Simulation summary

Compound & Space group & Method & Remark & Energy of mixing from AgNi4Sn and AgAu4Sn in the F-43m structure [meV/atom] \\
\hline
SnAu$_{3}$NiAg & R3m & GGA-PBEsol & doubtful: the cell and its end members may not have kept one structure & 21.27 \\